Computed values

According to r2SCAN, Si3Ge (P-4m2) with Ga on 2.08% of the Ge sites (2.5×10²⁰ cm⁻³) (ordered alloy, periodic array of neutral dopants, at the undoped r2SCAN lattice, no spin-orbit coupling) (remark: not checked against measurements) has a Fermi level below the valence band edge (undoped host with as many holes in jellium) of 0.147 eV.

According to TASK on r²SCAN geometries, 3C-SiC (space group F-43m) doped with 3.0×10²¹ cm⁻³ Al occupying 6.25% of the Si sites (periodic array of neutral dopants, at the undoped r2SCAN lattice, no spin-orbit coupling) (remark: not checked against measurements) has a Fermi level below the valence band edge (undoped host with as many holes in jellium) of 0.273 eV.

According to r2SCAN, Al-doped Ge (Fd-3m, 3.4×10²⁰ cm⁻³, 0.781 at.% substitutional Al) (periodic array of neutral dopants, at the undoped r2SCAN lattice, no spin-orbit coupling, conduction band edge taken at L) (remark: not checked against measurements) has a Fermi level below the valence band edge of 0.210 eV and a Fermi level below the conduction band edge of 0.646 eV.

At the TASK on r²SCAN geometries level, the 4H polytype of SiC (P6₃mc) with aluminum substituted for 2.08% of its silicon atoms (1.0×10²¹ dopants per cm³) (periodic array of neutral dopants, site beside 4 C (hexagonal), at the undoped r2SCAN lattice, site symmetry 3m, no spin-orbit coupling) (remark: not checked against measurements; another form is close in energy, and other methods may prefer it) shows a Fermi level below the valence band edge (undoped host with as many holes in jellium) of 0.167 eV.

At the r²SCAN on r²SCAN+rVV10 geometries level, hexagonal WSe2 (2H, P63/mmc) with 12.5% Nb occupancy of the W site (2.0×10²¹ Nb atoms/cm³) (bulk layered crystal, periodic array of neutral dopants, at the undoped r2SCAN+rVV10 lattice, no spin-orbit coupling) (remark: not checked against measurements; the sampled k-points may miss some valleys) shows a Fermi level below the valence band edge (undoped host with as many holes in jellium) of 0.461 eV.

At the TASK on r²SCAN+rVV10 geometries level, 2H-MoS2 (P63/mmc) with Nb on 4.17% of the Mo sites (7.7×10²⁰ cm⁻³) (bulk layered crystal, periodic array of neutral dopants, at the undoped r2SCAN+rVV10 lattice, no spin-orbit coupling) (remark: not checked against measurements) shows a Fermi level below the valence band edge (undoped host with as many holes in jellium) of 0.399 eV.

At the LAK on r²SCAN geometries level, GaAs (F-43m) at 6.25% Mg occupancy of the Ga site (1.4×10²¹ Mg atoms per cm³) (periodic array of neutral dopants, at the undoped r2SCAN lattice, no spin-orbit coupling) (remark: not checked against measurements) shows a Fermi level below the valence band edge (undoped host with as many holes in jellium) of 0.340 eV.

According to TASK on r²SCAN geometries, heavily magnesium-doped GaN (P63mc, 2.78% of the gallium replaced, 1.2×10²¹ dopant atoms/cm³) (periodic array of neutral dopants, at the undoped r2SCAN lattice, no spin-orbit coupling) (remark: not checked against measurements) has a Fermi level below the valence band edge (undoped host with as many holes in jellium) of 0.163 eV.